First-principles data

The (110) surface of Co3P (I-4) was studied in DFT-r2SCAN, where its workfunction equals 4.39 eV.